Calculated properties

PBE+D3(BJ) gives a 2D form of ordered Sb2S1.5Se1.5 (space group P2/m, #10) (layer count 3) (remark: doubtful: the gap is so narrow that the bands may be inverted) a hole mass (harmonic mean over directions) of 0.515 m_e.